Calculated properties

[r²SCAN] rhombohedral Y3O [R-3c, #167]: shear modulus = 35 GPa, Young's modulus = 91 GPa
[r²SCAN] NiCuAl4 [P4/mmm]: shear modulus = 61 GPa, Young's modulus = 154 GPa
[r2SCAN+rVV10] Bi2Hg4TaO3F7 [Pc]: shear modulus = 18 GPa, Young's modulus = 50 GPa
[r²SCAN] CdTeSe [P213]: shear modulus = 18 GPa, Young's modulus = 49 GPa
[r²SCAN] triclinic ScSeS [P-1, #2]: shear modulus = 33 GPa, Young's modulus = 82 GPa
[r²SCAN] monoclinic BaS8 [C2/c, #15]: shear modulus = 6 GPa, Young's modulus = 15 GPa
[r²SCAN] tetragonal Al2CN [P-4m2, #115]: shear modulus = 90 GPa, Young's modulus = 230 GPa
[r²SCAN] orthorhombic Na2SeS4 [Pnma, #62]: shear modulus = 9 GPa, Young's modulus = 23 GPa
[r²SCAN] cubic PtAsP [P213, #198]: shear modulus = 115 GPa, Young's modulus = 282 GPa
[r²SCAN] monoclinic OsSi2S2 [P21/c, #14]: shear modulus = 106 GPa, Young's modulus = 258 GPa
[r2SCAN+U] orthorhombic chromium sesquioxide [Immm, #71]: shear modulus = 114 GPa, Young's modulus = 284 GPa; vs measured: Cr2O3 (R-3c): Young's modulus 276 GPa (possibly elevated); Cr2O3 (α-alumina structure, R-3c): shear modulus 130 GPa (polycrystal, 300 K)
[r2SCAN+rVV10] orthorhombic ZrNiAl2 [Cmcm, #63]: shear modulus = 84 GPa, Young's modulus = 209 GPa
[r²SCAN] cubic Fe3Zn [Fm-3m, #225]: shear modulus = 53 GPa, Young's modulus = 143 GPa
[r²SCAN] hexagonal Ta2CAs [P63/mmc, #194]: shear modulus = 137 GPa, Young's modulus = 343 GPa
[r²SCAN] orthorhombic LuRuSi3 [Cmmm, #65]: shear modulus = 69 GPa, Young's modulus = 168 GPa
[r²SCAN] orthorhombic NaW3O8 [Pmma, #51]: shear modulus = 109 GPa, Young's modulus = 284 GPa
[r²SCAN] willemite-II trisilicon tetranitride: shear modulus = 165 GPa, Young's modulus = 412 GPa; vs measured: Si3N4 (hexagonal): Young's modulus 320 GPa (ceramic); Si3N4 (β, P63/m): shear modulus 123 GPa
[r2SCAN+rVV10] trigonal Al5Nb3O12 [P-3c1, #165]: shear modulus = 137 GPa, Young's modulus = 335 GPa
[PBEsol] Nb3Tc4In2 [I4/mmm]: shear modulus = 63 GPa, Young's modulus = 166 GPa
[r²SCAN] rhombohedral B5CN4 [R3m, #160]: shear modulus = 367 GPa, Young's modulus = 829 GPa
[r2SCAN+rVV10] monoclinic Ti2O3(TeO3) [P21/c, #14]: shear modulus = 38 GPa, Young's modulus = 94 GPa
[r²SCAN] rock-salt ScBi [Fm-3m]: shear modulus = 36 GPa, Young's modulus = 92 GPa
[r²SCAN] rhombohedral MgAl10O16 [R3m, #160]: shear modulus = 113 GPa, Young's modulus = 287 GPa
[r2SCAN+D3] hexagonal Mo4BS8Br3 [P-6, #174]: shear modulus = 19 GPa, Young's modulus = 48 GPa